With HSE12s, we obtain for L12 MnPt3 in #221 a lowest zone-center optical phonon frequency (negative if imaginary) of 120.4 1/cm.
With DFT-r2SCAN, we obtain for Sn3SSe2 in #15 a lowest zone-center optical phonon frequency (negative if imaginary) of -69.67 1/cm.
Calculations on Al2InP3 in P6322 (-3.6% biaxial strain in the (10-10) plane) with DFT-HSE06 (remark: doubtful) yield a lowest zone-center optical phonon frequency (negative if imaginary) of -70.94 1/cm.
Calculations on Cs2SeF2Cl4 in #139 (uniaxially strained by +2.25% along [110]) with DFT-HSE06 yield a lowest zone-center optical phonon frequency (negative if imaginary) of -29.14 1/cm.
Calculations on WTiMoS6 in #156 with r²SCAN+D3(BJ) yield a lowest zone-center optical phonon frequency (negative if imaginary) of 23.98 1/cm.
Calculations on K2BaTa2O7 in I4/mmm (at 4 GPa) with DFT-HSE06 yield a lowest zone-center optical phonon frequency (negative if imaginary) of 73.78 1/cm.
Calculations on V2CN in #187 with DFT-r2SCAN yield a lowest zone-center optical phonon frequency (negative if imaginary) of 297.8 1/cm.
With DFT-r2SCAN, we obtain for In4Sb3Bi in P-43m a lowest zone-center optical phonon frequency (negative if imaginary) of 33.70 1/cm.